orthorhombic CaHfO3, neutral O interstitial, 40 atoms/cell by r²SCAN → greatest distance moved by any host atom 0.562 Å
Ca4Pd3PtIn2 (#1) by PET-OMAD-S (machine-learned potential) → polycrystalline transverse sound velocity 1.953 km/s, Debye characteristic temperature from elastic data 231.7 K